DFT results

amorphous Si3N4 with 4.3 NH2 and 4.3 NH per 100 Å² of surface, reaction N-[C6H12BO2]* + MoO2Cl2 → N-MoOCl2(O[C6H12BO2])* at a full inhibitor layer of pinacolborane (bound by HBpin + H* → BC6H12O2* + H2; 1.7 per nm²), less one molecule per cell,, in-plane cell area 1.16 nm² | r2SCAN+rVV10 (remark: one patch of a glass that a learned potential made; the slab has a lower form) | net Bader charge of the reacting N atom at the TS -2.01 e | net Bader charge of the reacting B atom at the TS 2.39 e | net Bader charge of the reacting Mo atom at the TS 2.51 e | net Bader charge of the reacting O atom at the TS -1.28 e
methylated a-SiO2 slab modeling SiOCH, bearing 2.8 Si-CH3 groups and 1.4 OH groups per nm², reaction [C4H12NSi]* + Ru(chd)(CO)3 → [C4H12NSi]Ru(chd)(CO)2* + CO (Ru(chd)(CO)3 = tricarbonyl(1,3-cyclohexadiene)ruthenium) at a full inhibitor layer of bis(dimethylamino)dimethylsilane (bound by SiMe2(NMe2)2 + H* → SiC4H12N* + C2H7N; 0.7 per nm²), in-plane cell area 1.45 nm² | r2SCAN+rVV10 (remark: an unconfirmed saddle; one patch of a glass that a learned potential made; the slab may have a lower form) | net Bader charge of the reacting N atom at the TS -1.47 e | net Bader charge of the reacting Ru atom at the TS 0.80 e | net Bader charge of the reacting C atom at the TS 1.13 e